First-principles data

Crystal & System & Functional & Remark & E$_{TS}$ − E(gas-phase reactant) [eV] & Difference in gas-referenced transition-state energy between the covered and clean surfaces (covered − clean) [eV] \\
\hline
RuO$_{4}$(ads) → RuO$_{3}$(ads) + O(ads) on Ru(10-15) at a CO precoverage of 8.9 nm⁻² & periodic surface cell of 1.35 square nanometres & optB88-vdW//rev-vdW-DF2 & the same calculation in rev-vdW-DF2 missed its lab check on clean surfaces' barriers; the barrier may be too high, as the path starts above the reactants' lowest state; the layer rearranges into a higher form than its reference, and a lower one may exist; the search may have missed a lower arrangement of the layer; the saddle is mainly another motion than the bond's breaking & -3.33 & 3.12 \\